the reaction of adsorbed cyclo[C(CH2CH3)CH(O)CHCHCH] with adsorbed O to adsorbed cyclo[C(CHCH3)CH(O)CHCHCH] and OH on Rh(100) was studied in rev-vdW-DF2 (remark: this method missed its lab check), where its ΔE‡ from the separately adsorbed reactants equals 0.91 eV.
the reaction of adsorbed RuF5 with adsorbed B to give adsorbed RuF4 and adsorbed BF on Ru(0001) pre-covered with 23.6 B atoms per nm² (1.02 nm² surface supercell) was studied in optB88-vdW//rev-vdW-DF2 (remark: the same calculation in rev-vdW-DF2 missed its lab check on clean surfaces' barriers; the surface itself rearranges; the layer rearranges into a higher form than its reference, and a lower one may exist; an adsorbed state may be short-lived; it may split as it lands; the layer has a lower arrangement that the search missed; the search may have missed a lower arrangement of the layer; only an estimate, as no saddle converged), where its ΔE‡ from the separately adsorbed reactants equals 0.11 eV.
Within rev-vdW-DF2, the reaction of adsorbed cyclo[C(CHO)CHCHCHCH] with adsorbed O to adsorbed cyclo[C(CO)CHCHCHCH] and OH on Pt(111) (remark: this method missed its lab check) is found to have a ΔE‡ from the separately adsorbed reactants of 1.30 eV.
Within optB88-vdW//rev-vdW-DF2, the reaction Ir(EtCp)(chd)* + O* → Ir(cyclo[C(CHCH3)CHCHCHCH])(chd)* + OH* on Ir(211) precovered with 7.7 O per nm² (1.82 nm² cell, chd: 1,3-cyclohexadiene) (remark: the same calculation in rev-vdW-DF2 missed its lab check on clean surfaces' barriers; an adsorbate's ring lies on the surface, and has nearly left its metal) is found to have a ΔE‡ from the separately adsorbed reactants of 1.46 eV.
the reaction Mo(CH2CHCH2)Cp(CO)2* + O* → MoCp(CO)2* + CH2CH(CH2)O* on Mo(110) precovered with 4.6 O per nm² (1.75 nm² surface supercell) was studied in optB88-vdW//rev-vdW-DF2 (remark: the same calculation in rev-vdW-DF2 missed its lab check on clean surfaces' barriers; only an estimate, as no saddle converged), where its ΔE‡ from the separately adsorbed reactants equals 1.85 eV.
Within RPBE//rev-vdW-DF2, the reaction HfCpCl3* + SiH3* → HfCpCl2* + SiH3Cl* on Si-terminated HfSi(210) (axes b < c < a) is found to have a ΔE‡ from the separately adsorbed reactants of 0.92 eV.
Within r2SCAN+rVV10//rev-vdW-DF2, the reaction NiCl2* + SiI3* → NiCl* + SiClI3* on Ni/Si-terminated NiSi(010) (axes b < a < c) (remark: the same calculation in rev-vdW-DF2 missed its lab check; an adsorbate has partly split; a reactant or product has no intact minimum; further bonds break past the saddle) is found to have a ΔE‡ from the separately adsorbed reactants of 0.28 eV.
Within r2SCAN+rVV10//rev-vdW-DF2, the reaction TiI4* + Si* → TiI3* + SiI* on Si/Ti-terminated C54-TiSi2(131) (axes a < b < c) (remark: the same calculation in rev-vdW-DF2 missed its lab check; a lower path, on which other bonds change too, may exist) is found to have a ΔE‡ from the separately adsorbed reactants of 1.60 eV.
Within RPBE//rev-vdW-DF2, the elementary step AlCl2* + NiCl2* → AlCl3* + NiCl* on Al-terminated Ni2Al3(10-11) (remark: the path may rise further; only an estimate, as no saddle converged) is found to have a ΔE‡ from the separately adsorbed reactants of 0.93 eV.
Within optB88-vdW//rev-vdW-DF2, Al(C2H5)2* + CuI* → Al(C2H5)2I* + Cu* on Al/Cu-terminated η2-CuAl(001) (b < c < a setting) (remark: the same calculation in rev-vdW-DF2 missed its lab check) is found to have a ΔE‡ from the separately adsorbed reactants of 0.71 eV.
Within r2SCAN+rVV10//rev-vdW-DF2, the surface step Hf(NH2)F2* + H* → Hf(NH2)F* + HF* on the Hf/N-terminated (100) face of HfN (remark: the same calculation in rev-vdW-DF2 missed its lab check; freeing the products takes more than this barrier; only an estimate, as no saddle converged; a reactant or product has no intact minimum) is found to have a ΔE‡ from the separately adsorbed reactants of 2.94 eV.
Within rev-vdW-DF2, the reaction H2* + I* → HI* + H* on Al-terminated θ-CuAl2(001) precovered with 6.8 I per nm² (1.46 nm² cell) (remark: this method missed its lab check on clean surfaces' barriers; the surface itself rearranges; the path may rise further; only an estimate, as no saddle converged) is found to have a ΔE‡ from the separately adsorbed reactants of 0.61 eV and a reverse E_a relative to isolated adsorbed products of 0.50 eV.
the reaction TiF* + H* → Ti* + HF* on Si/Ti-terminated Ti5Si3(0001) was studied in rev-vdW-DF2 (remark: this method missed its lab check; the program warned about an electronic state), where its ΔE‡ from the separately adsorbed reactants equals 3.15 eV.
the reaction ZrCp2Cl2* + AlCl2* → ZrCp2Cl* + AlCl3* on Al-terminated D023-ZrAl3(110) was studied in rev-vdW-DF2 (remark: this method missed its lab check; a lower minimum lies just before the saddle; the top lies below the separated reactants or products), where its ΔE‡ from the separately adsorbed reactants equals -0.21 eV.
Within optB88-vdW//rev-vdW-DF2, the reaction SiH4* + F* → SiH3* + HF* on Si-terminated PtSi(011) (axes b < a < c) precovered with 5.1 F per nm² (1.58 nm² surface supercell) (remark: the same calculation in rev-vdW-DF2 missed its lab check on clean surfaces' barriers; it may split as it lands; the surface itself rearranges; the barrier may be too high, as the path starts above the reactants' lowest state) is found to have a ΔE‡ from the separately adsorbed reactants of 2.08 eV.
Within rev-vdW-DF2, the reaction Co(tmeda)Cl2* + Si* → Co(tmeda)Cl* + SiCl* on Co(0001) (tmeda: tetramethylethylenediamine) (remark: this method missed its lab check; a bond is so stretched that an adsorbate may be little more than its pieces; close to its periodic image, so may depend on the cell's size; only an estimate, as no saddle converged; further bonds break past the saddle) is found to have a ΔE‡ from the separately adsorbed reactants of 0.47 eV.
Within rev-vdW-DF2, the CH3C(CH2)O + O → CH3C(CH)O + OH reaction with all species adsorbed on W(110) (remark: this method missed its lab check) is found to have a ΔE‡ from the separately adsorbed reactants of 1.32 eV.
the reaction NiCl2* + Si* → NiCl* + SiCl* on Ni-terminated δ-Ni2Si(100) (axes b < a < c) precovered with 13.4 Si per nm² (1.05 nm² surface supercell) was studied in optB88-vdW//rev-vdW-DF2 (remark: the same calculation in rev-vdW-DF2 missed its lab check on clean surfaces' barriers; the surface itself rearranges; it may split as it lands; the barrier may be too low, as DFT didn't follow the whole path), where its ΔE‡ from the separately adsorbed reactants equals 0.21 eV.
Within r2SCAN+rVV10//rev-vdW-DF2, the Si2H6* + I* → SiH3SiH2* + HI* step on Si-terminated NbSi2(10-12) bearing an I precoverage of 5.2 atoms per nm² (1.53 nm² surface supercell) (remark: the same calculation in rev-vdW-DF2 missed its lab check on clean surfaces' barriers; the surface itself rearranges; an adsorbed state may be short-lived; the barrier may be too high, as the path starts above the reactants' lowest state; the layer rearranges into a higher form than its reference, and a lower one may exist) is found to have a ΔE‡ from the separately adsorbed reactants of 3.49 eV.
the reaction Ni(EtCp)* + H* → Ni* + EtCpH* on Al-terminated NiAl(100) (EtCpH: 1-ethylcyclopentadiene) was studied in RPBE//rev-vdW-DF2 (remark: the saddle is only one stage's, and another may be higher; DFT didn't follow the whole path; the saddle is mainly another motion than the bond's breaking), where its ΔE‡ from the separately adsorbed reactants equals 2.13 eV.
formation of adsorbed HF from RuF* and H*, leaving Ru*, on Al/Ru-terminated RuAl(110) was studied in RPBE//rev-vdW-DF2 (remark: the saddle is only one stage's, and another may be higher; DFT didn't follow the whole path), where its ΔE‡ from the separately adsorbed reactants equals 1.73 eV.
Within r2SCAN+rVV10//rev-vdW-DF2, Si2H6_ads + F_ads → SiH3SiH2_ads + HF_ads on the Si-terminated tetragonal WSi2(112) surface pre-covered by 14.5 fluorine atoms per square nanometre (1.24 nm² surface supercell) (remark: the same calculation in rev-vdW-DF2 missed its lab check on clean surfaces' barriers; the surface itself rearranges; the layer rearranges into a lower form than its reference; the layer has a lower arrangement that the search missed; the layer rearranges into a higher form than its reference, and a lower one may exist; may include a further rebuilding of the surface) is found to have a ΔE‡ from the separately adsorbed reactants of 2.48 eV.
Within rev-vdW-DF2, the reaction MoO2Cl2* + Si* → MoO2Cl* + SiCl* on Si-terminated Mo3Si(110) precovered with 11.8 O per nm² (1.35 nm² surface supercell) (remark: this method missed its lab check on clean surfaces' barriers; the surface itself rearranges; the layer rearranges into a higher form than its reference, and a lower one may exist; it may split as it lands; the layer has a lower arrangement that the search missed; the barrier may be too high, as the path starts above the reactants' lowest state) is found to have a ΔE‡ from the separately adsorbed reactants of 3.57 eV.
the reaction SiI* + H* → HI* + Si* on Si-terminated TaSi2(10-12) precovered with 7.9 Si per nm² (1.53 nm² surface supercell) was studied in rev-vdW-DF2 (remark: this method missed its lab check on clean surfaces' barriers; the surface itself rearranges), where its ΔE‡ from the separately adsorbed reactants equals 1.04 eV.